Simulation summary

formula, space group, case, method, remark, result
post-reaction complex for the gas-phase ligand metathesis WH2F4 + SiH4 → WH3F3 + SiH3F, -, singlet, ωB97X-D3(BJ), -, entropy at 298 K and 1 bar relative to the separated reactants -125.2 J/(mol K); total Hirshfeld charge on the first reactant's atoms -0.18 e
reaction Al(hfac)Cl* → AlCl* + hfac* on Al/Cu-terminated η2-CuAl(001) (axes b < c < a), -, hfac: hexafluoroacetylacetonate, rev-vdW-DF2, this method puts whole depositions too far uphill, reaction energy (each species adsorbed separately) 1.02 eV
rhombohedral lanthanum aluminate, -, Gd dopant on an Al site (GdAl), DD-RSH-CAM, r2SCAN misplaces the host's 4f levels; the host's gap may be too wide, transition level above valence band (+1/0) 1.20 eV; transition level below conduction band (+1/0) 5.22 eV
AlN (aluminum nitride), -, "pair made of an Y dopant on an Al site and a Si dopant on an Al site (YAl–SiAl), charge 0, spin 1/2, about C1 symmetry, nucleus: Si with 4 N at 1.76 to 1.87 Å, part of the defect and with the most spin", DD-PBE0 on HSE06 geometries, -, net spin on the atom (in its Voronoi cell) 0.239 electrons
AlCpI adsorbed on Al-terminated Ni2Al3(10-11), -, -, rev-vdW-DF2, -, shortest bond from adsorbate Al to surface Al 2.63 Å; shortest bond from adsorbate C to surface Al 2.05 Å; shortest bond from adsorbate I to surface Al 2.81 Å; longest C-C bond length within the adsorbate 1.55 Å; Al-C bond length within the adsorbate 1.99 Å; Al-I bond length within the adsorbate 2.80 Å
Sc–N bond cleavage in ScF2(H2O)-NHSc(OH)2(H2O) (a cluster model of ScN) by HF2⁻ in aqueous solution, -, "3 further explicit waters, etchant at 1 mol/L, a path on which the metal first binds the new group", ωB97M-V/SMD//B3LYP-D4, "this method missed its lab check; the metal has fewer neighbors than in many solids, so may react far more easily than its film; the metal may hold too few waters; ωB97M-V's barriers on metals are below measured ones; forms with a further bridge, which can be much lower, were left out", gas-phase electronic part of the Gibbs energy barrier at 25 °C 25.1 kJ/mol; continuum solvation part of the Gibbs energy barrier at 25 °C 23.8 kJ/mol; zero-point part of the Gibbs energy barrier at 25 °C -4.6 kJ/mol; thermal enthalpy part of the Gibbs energy barrier at 25 °C -3.8 kJ/mol; entropic (-TΔS) part of the Gibbs energy barrier at 25 °C 6.9 kJ/mol
post-reaction complex of the gas-phase silylation Ti(CH3CH(CH3)O)4 + Si2H6 → Ti(CH3CH(CH3)O)3(SiH3) + SiH3OCH(CH3)2, -, singlet, r2SCAN-D4//ωB97X-D3(BJ), not checked against measurements, enthalpy at 298 K relative to the separated reactants 25.9 kJ/mol
individual Mg atom on the (211) surface of W, -, -, transition-state theory on r2SCAN+rVV10 with PBEsol's prefactor, this method missed its lab check on barriers; the program warned about an electronic state; the slab's magnetism may be an artefact, rate per path of hopping in the second easiest direction (25 °C) 3.6e-07 s⁻¹; rate per path of hopping in the second easiest direction (100 °C) 0.0027 s⁻¹; rate per path of hopping in the second easiest direction (250 °C) 71 s⁻¹; rate per path of hopping in the second easiest direction (400 °C) 20000 s⁻¹
quartz (silica), P3_221, "pair made of Na in an interstitial position and an Al dopant on a Si site (Na(i)–Al(Si)), charge -1, spin 1/2, about C1 symmetry", HSE06, this charge is never the stable one, net spin on all the Al atoms 0.00 electrons; net spin on all the Na atoms 0.00 electrons; net spin on all the O atoms 0.42 electrons; net spin on all the Si atoms 0.57 electrons
cubic yttrium oxide, -, "pair made of an O-site vacancy and a Si dopant on an Y site (VO–SiY), charge +2, spin 1/2, on the Y site with 6 O at a mean 2.28 Å, about C1 symmetry, nucleus: Si with 4 O at 1.68 to 1.69 Å, part of the defect, 3.74 Å from the atom with the most spin", HSE06, -, net spin on the atom (in its Voronoi cell) 0.010 electrons; net p spin on the atom (in its PAW sphere) -0.001 electrons
gaseous Hf(OMe)4(thf), -, name: tetramethoxo(tetrahydrofuran)hafnium, binary-encounter-Bethe (BEB) theory on Hartree-Fock orbitals with an ωB97M-V threshold, not checked against measurements, total electron-impact ionization cross section at 10 eV 0.167 Å²; total electron-impact ionization cross section at 12 eV 0.804 Å²; total electron-impact ionization cross section at 15 eV 3.23 Å²; total electron-impact ionization cross section at 20 eV 9.42 Å²; total electron-impact ionization cross section at 30 eV 19.8 Å²; total electron-impact ionization cross section at 50 eV 29.3 Å²
Pt, Fm-3m, "In on Pt's site at the 1/2⟨110⟩ 60° dislocation, Burgers vector 1/2⟨110⟩, line along ⟨110⟩, glide plane (111), one defect per 8.3 Å of line", PBEsol, the same calculation in r2SCAN missed its lab check in other metals, binding energy to the dislocation (positive if they attract) 0.43 eV